{"formula": "Si-I", "case": "substitutional tin adjacent to substitutional gallium, charge 0, spin 1/2, about C3v symmetry, nucleus: Si with 4 Si at 2.35 to 2.36 Å, 7.74 Å from the atom with the most spin, mean of 3 alike", "xc": "HSE06", "remark": "probably depends on the cell's size", "Voronoi spin population of the atom [electrons]": 0.012, "PAW-sphere p spin population of the atom [electrons]": 0.005, "d-orbital spin population in the atom's PAW sphere [electrons]": 0.001}